Computed values

Within rev-vdW-DF2, the reaction Ir(EtCp)* → Ir* + (EtCp)* on Ir(100) (remark: DFT didn't follow the whole path) is found to have a Ir-C distance in the transition state (breaking bond) of 2.15 Å, a magnitude of the transition state's imaginary frequency (rigid slab) of 68 cm-1, a net Bader charge on the adsorbate in the transition state of 0.09 e and a zero-point correction to the forward barrier of -0.12 eV.